Computed values

Formula; Space group; System; Theory; Remark; Result
Y2ScSi2; Pnma, no. 62; N at an interstitial site; r2SCAN; -; "binding energy Eb of one inserted N atom 2.19 eV; V(host + one N atom) − V(host) 0.2 Å3; change in total magnetization of the cell upon insertion of one N atom -1.07 μB"
Ho2ScNi2; R-3, no. 148; N at an interstitial site; r2SCAN; 4f moments left out; "binding energy Eb of one inserted N atom 3.68 eV; V(host + one N atom) − V(host) -3.5 Å3; change in total magnetization of the cell upon insertion of one N atom 0.00 μB"
La2PtGe; P21/m, no. 11; N at an interstitial site; r2SCAN; in a cell of 16 atoms; "binding energy Eb of one inserted N atom 1.14 eV; V(host + one N atom) − V(host) 11.0 Å3"
Sr3LaAl8; Pmma; interstitial N; BEEF-vdW; in a cell of 24 atoms; "binding energy Eb of one inserted N atom 1.41 eV; V(host + one N atom) − V(host) 10.9 Å3"
Pr12Ni5Tl; Immm, no. 71; N at an interstitial site; r2SCAN; in a cell of 18 atoms; "binding energy Eb of one inserted N atom 2.87 eV; V(host + one N atom) − V(host) -0.1 Å3"
Pr4Th3Ni3; P63mc, no. 186; N at an interstitial site; r2SCAN; in a cell of 20 atoms; "binding energy Eb of one inserted N atom 2.94 eV; V(host + one N atom) − V(host) 3.6 Å3"
L12 ScAl3; -; N at an interstitial site; r2SCAN; -; "binding energy Eb of one inserted N atom 0.59 eV; V(host + one N atom) − V(host) 5.4 Å3; change in total magnetization of the cell upon insertion of one N atom 0.00 μB"
La3Ru2Sn3; C2/m; interstitial N; r2SCAN; -; "binding energy Eb of one inserted N atom 0.75 eV; V(host + one N atom) − V(host) 5.4 Å3; change in total magnetization of the cell upon insertion of one N atom 0.00 μB"
Ho2Ni2Pb; Cmmm, no. 65; N at an interstitial site; r2SCAN; 4f moments left out; "binding energy Eb of one inserted N atom 1.15 eV; V(host + one N atom) − V(host) 8.5 Å3; change in total magnetization of the cell upon insertion of one N atom 0.00 μB"
ScZr2Ni2; R-3, no. 148; N at an interstitial site; r2SCAN; -; "binding energy Eb of one inserted N atom 4.19 eV; V(host + one N atom) − V(host) -1.0 Å3; change in total magnetization of the cell upon insertion of one N atom 0.00 μB"
La2PtSi2; C2/m, no. 12; N at an interstitial site; r2SCAN; -; "binding energy Eb of one inserted N atom 1.69 eV; V(host + one N atom) − V(host) 8.2 Å3; change in total magnetization of the cell upon insertion of one N atom 0.00 μB"
LiSc3Al2; Fd-3m, no. 227; N at an interstitial site; r2SCAN; in a cell of 24 atoms; "binding energy Eb of one inserted N atom 4.28 eV; V(host + one N atom) − V(host) -3.1 Å3"
Lu2Y2ScGe3; R-3m, no. 166; N at an interstitial site; r2SCAN; -; "binding energy Eb of one inserted N atom 3.80 eV; V(host + one N atom) − V(host) -1.9 Å3; change in total magnetization of the cell upon insertion of one N atom 0.00 μB"
Mg3Si2; P4/mbm, no. 127; N at an interstitial site; r2SCAN; -; "binding energy Eb of one inserted N atom 0.99 eV; V(host + one N atom) − V(host) 5.0 Å3; change in total magnetization of the cell upon insertion of one N atom 0.00 μB"